Simulation summary

We ran r2SCAN+rVV10 on the band of the umbrella of CH3 bonded to O (one mode per cell) at the reacting site after the step O-H* + Hf(MeCp)2Me(OMe) → O-Hf(MeCp)Me(OMe)* + MeCpH on α-cristobalite SiO2(101) with 4.9 single silanols per nm² (1.6 nm² cell) (remark: such values missed their lab check in r2SCAN+rVV10; the product may have lower forms) and found that its harmonic wavenumber is 1466 cm-1 and its harmonic wavenumber with D in place of H is 1092 cm-1.